{"formula": "CuInTeS", "sg": "R3m", "xc": "r2SCAN+rVV10", "shear elastic modulus [GPa]": 17.1, "elastic modulus [GPa]": 46.8, "Poisson ratio (ν)": 0.37, "mass per unit volume [g/cm3]": 5.49, "bulk modulus of elasticity [GPa]": 60.8, "universal anisotropy index A^U": 1.7}
{"formula": "TiV3O8", "sg": "P1, No. 1", "xc": "r2SCAN+U", "C11 [GPa]": 248, "C12 [GPa]": 114, "C13 [GPa]": 122, "C22 [GPa]": 279, "C23 [GPa]": 131, "C33 [GPa]": 286}